Calculated properties

Task: estimate the CCSD(T) at the basis limit result for the insertion of GeH2 into the H3Si–SiHCl2 bond.
Answer: activation barrier for insertion 13.21 kJ/mol and energy of reaction -186.51 kJ/mol